DFT results

- titanium disilicide (TiSi2) (#70), isolated 0.85 nm thick (001) slab, 4-atomic-layer slab, current in the [1-10] direction at 300 K, axes chosen so that a < b < c: DFT-r2SCAN (remark: not checked against measurements) ballistic-limit G/W (chemical potential shift Δμ = -0.2 eV) 6.07 G₀/nm, ballistic-limit G/W (chemical potential shift Δμ = -0.1 eV) 6.56 G₀/nm, ballistic-limit G/W (chemical potential shift Δμ = +0.1 eV) 7.66 G₀/nm, ballistic-limit G/W (chemical potential shift Δμ = +0.2 eV) 7.98 G₀/nm
- Hf-doped rutile TiO2 (1 Hf replacing Ti in 8 formula units), single-domain Cm film, coherent (110) epitaxy on RuO2, ideal rutile axes chosen so that a ≤ b, fixed-strain response at 0 K: r²SCAN+rVV10 with PBEsol's Born charges and ε∞ (remark: this method missed its lab check; functionals disagree on how polar it is; for one orientation of the dopants; the cell is polar, so this may be a frozen ferroelectric's response; its symmetry isn't settled; undoped rutile TiO2 comes out much too soft) smallest principal value of the zero-frequency dielectric tensor 237, middle principal value of the diagonalised static permittivity tensor 413, maximum principal static relative permittivity 1710
- the Ni vacancy on Al-terminated D513 Ni2Al3(10-10), ideal cut, lowest-energy termination: r²SCAN + transition-state theory with r²SCAN vibrations (remark: this method missed its lab check on pure metals' adatoms; its lowest form is Al vacancy plus Al on Ni's site; a lower path may exist) log10 of the defect diffusivity perpendicular to [010] in cm²/s at 300 °C -24.1, decimal logarithm of the thickness-weighted surface mass diffusivity δD in cm³/s at 100 °C, across [010], in the stoichiometric crystal -48.1, decimal logarithm of the thickness-weighted surface mass diffusivity δD in cm³/s at 300 °C, across [010], in the stoichiometric crystal -34.1, decimal logarithm of the thickness-weighted surface mass diffusivity δD in cm³/s at 400 °C, across [010], in the stoichiometric crystal -30.2
- Si(100)-(2×1):F with one F on each dimer atom, etch step (*Si)2(*SiF)SiF + HF(g) → (*Si)2SiF2 + *SiHF (HF breaking the Si-Si dimer bond), A = 1.18 nm² per surface cell: HSE06-D3(BJ)//r²SCAN+rVV10 (remark: r2SCAN+rVV10 missed its lab check on barriers) activation energy from the adsorbed state 1.49 eV, transition-state energy vs. reactants at infinite separation 1.27 eV, activation barrier in the reverse direction 2.68 eV, E_a,overall (largest rise from any state to a later one) 1.49 eV
- bixbyite indium sesquioxide (#206), substitutional Sc impurity at the In site (ScIn), on In bonded to 6 O at 2.19 Å on average, magnetization 1 μB per cell at charge +1 and 0 μB per cell at charge 0: DFT-HSE06 (remark: such energies were too low in their lab check) vertical emission energy for radiative electron capture at charge state +1 1.30 eV
- AlN(10-10) with 1 ML NH2 atop surface Al and 1 ML H atop surface N (one per site), band of the twist of NH2 bonded to Al and Hf (mixed with the wag of NH2 bonded to Al and Hf; one mode per cell) at the reacting site after the step N-H* + Hf(NMe2)4 → N-Hf(NMe2)3* + HNMe2, A_cell = 0.9 nm²: r²SCAN+rVV10 (remark: not checked against measurements; noisy force constants; the product may have lower forms) out-of-plane IR intensity per cell 19 km/mol
- bare monoclinic-phase HfO2 (-111) substrate, F atom (bonded to S, and to Hf of the surface) of intact adsorbed SF6, adsorption density 0.76 nm⁻²: r²SCAN ΔSCF on r²SCAN+rVV10 geometries (remark: not checked against measurements; less sure, as electrons probably drifted into a level that the hole pulls down) ΔE_B(F 1s) relative to S-bonded F in SF6 gas -0.73 eV, final-state contribution to the F 1s core-level shift relative to F bonded to S in gas-phase SF6 -1.62 eV
- the gas-phase ion-pair formation e⁻ + AlCl2(NEt2) → AlCl(NEt2)⁺ + Cl⁻ + e⁻: ωB97M-V//ωB97X-D3(BJ) (remark: not checked against measurements) thermochemical threshold at 0 K 7.92 eV
- r-TiO2 (rutile phase), (100) film clamped to the lattice of RhO2, space group Pnn2: DD-PBE0 on r²SCAN+rVV10 geometries (remark: not checked against measurements) theoretical electronic band gap 3.17 eV
- parallel-stacked bilayer WSe2 at the midpoint of the sliding path from AbA BcB to AbA CaC, vertical pressure P_z = 1 GPa, site labels in bottom-up order, uppercase anions: r²SCAN+rVV10 (remark: not checked against measurements) generalised stacking-fault enthalpy measured from the AbA BcB registry 20.39 meV per unit cell, interlayer distance between facing atomic planes 3.255 Å
- the reaction cyclo[C(CH2CH2)CHCHCHCH]* → cyclo[C(CHCH2)CHCHCHCH]* + H* on Ru(10-11): harmonic transition-state theory on RPBE//rev-vdW-DF2 log10(k_1/s⁻¹), forward step, T = 200 °C 11.3, log10(k_1/s⁻¹), forward step, T = 300 °C 11.6, log10(k_1/s⁻¹), forward step, T = 400 °C 11.9, log10 of the reverse rate constant in s⁻¹ at 300 °C, per site at unit coverages 4.7
- bare Cu(100), ordered monolayer of the alkyne C20H38 (R-C≡CH → RCC* + ½ H2, R = octadecyl), 4.51 molecules per nm², 2 per cell: rev-vdW-DF2 (remark: this kind of calculation missed its lab check; such tilts were far too large) average tail tilt angle from the surface normal 39 deg
- 3C-SiC (F-43m), interstitial H, charge -1, no free-carrier scattering, 1e20 defects/cm³: HSE06 (partly with r²SCAN force constants) + T-matrix and Boltzmann transport (remark: the same calculation in r2SCAN missed its lab check on dopants that give free carriers; the defect's scattering is probably a little low; may not be converged in the phonon mesh) relative reduction in κ_ph (300 K) 36 %, 300 K thermal resistivity rise due to defects 1.0 m K/kW
- electron-attachment-induced fragmentation of vapor-phase MoFCl into MoF⁻ and neutral Cl: r²SCAN-D4//ωB97X-D3(BJ) (remark: not checked against measurements; a ground state's spin is unsure) thermochemical threshold at 0 K 3.46 eV
- CHNC* → CH* + CN* on Rh(111): r²SCAN+rVV10//rev-vdW-DF2 (remark: not checked against measurements; the slab's lower magnetic state isn't used) reaction energy with each species adsorbed separately -0.83 eV
- aqueous-phase [Cr(C3H4N2)(OH)(H2O)4]2+, octahedral, quartet, ligand bound by 1 ring N, protonated at ring N; ligand, in any protonation state: imidazole: ωB97M-V/SMD//B3LYP-D4 with 12 explicit outer waters total outer-water charge (IAO) 0.54 e
- arsenic–barium neutral-atom pair in isolation, lowest electronic state identified: scalar-relativistic r²SCAN HOMO eigenvalue at an interatomic distance of 2.2 Å -3.59 eV, HOMO eigenvalue at an interatomic distance of 2.4 Å -3.54 eV
- ZrAl3 (I4/mmm), (112) surface, outer planes as cut: AlZr/Al2/AlZr/Al2 at depths of 0.0/0.7/1.3/2.0 Å, axes: 4.0 × 4.0 × 17.3 Å: r²SCAN+rVV10//rev-vdW-DF2 (remark: not checked against measurements) E_vac − E_F 4.09 eV [lab value: ZrAl3 (phase not stated): work function 3.31 eV (1400 K, approximate)]
- interfacial Zn in the Rh(111)/Si3N4(0001) coincidence interface (beta polymorph of Si3N4), solute coverage 1 atom per 1.56 nm², 25:3 coincidence cell, 30° rotation, Si3N4 strained 2% and 2%: DFT-r2SCAN (remark: not checked against measurements; an idealized interface, with no sites tried inside the Si3N4) lowest segregation energy, referenced to a substitutional site in bulk Rh (negative values favour segregation) -0.54 eV
- ZB gallium monoarsenide, As–N complex (AsGa–NAs), charge 0, atom: N with 3 Ga at 1.92 to 1.93 Å, part of the defect: PBEsol ΔSCF on r²SCAN geometries (remark: such values missed their lab check; one k-point can split like atoms by about 0.3 eV) N 1s core-level shift with respect to N_As in the 0 charge state -1.24 eV
- reaction of adsorbed CoCl with adsorbed H to give adsorbed Co and adsorbed HCl on the Si-terminated (111) surface of CoSi2: rev-vdW-DF2 (remark: this method puts whole depositions too far uphill) reaction energy with each species adsorbed separately 1.06 eV
- fragmentation of surface-bound CCHCHCHCC into surface-bound CHCHCHCC and a carbon adatom on the (001) face of beta-Mo2N terminated by molybdenum and nitrogen: harmonic transition-state theory on rev-vdW-DF2 (remark: this method missed its lab check on barriers) log10(k_1/s⁻¹), forward step, T = 200 °C 4.1, log10(k_1/s⁻¹), forward step, T = 300 °C 5.6, log10(k_1/s⁻¹), forward step, T = 400 °C 6.6, log10 of the reverse rate constant in s⁻¹ at 300 °C, per site at unit coverages -0.2
- amorphous In-Ga-Zn-O (In:Ga:Zn = 5:1:3), Zn atom (bonded to 5 O; to 4 O without the defect; 3.66 Å from the defect) at an O vacancy holding one H (charge +1; as H on metal; the missing O was bonded to 3 In and 1 Zn; nearest metals Zn at 1.6 Å, In at 2.1 Å, In at 2.6 Å, Zn at 3.0 Å and In at 3.0 Å): LAK on r²SCAN geometries (remark: such values missed their lab check; a learned potential made the glass) C_Q(⁶⁷Zn) 35.6 MHz
- chromium–antimony neutral-atom pair in isolation, lowest electronic state found, unrestricted calculation: scalar-relativistic r²SCAN ⟨S²⟩ at 0.7 Å 0.78, ⟨S²⟩ at 0.8 Å 0.76, ⟨S²⟩ at 0.9 Å 0.86, ⟨S²⟩ at 1 Å 1.13, ⟨S²⟩ at 1.1 Å 1.16, ⟨S²⟩ at 1.2 Å 8.77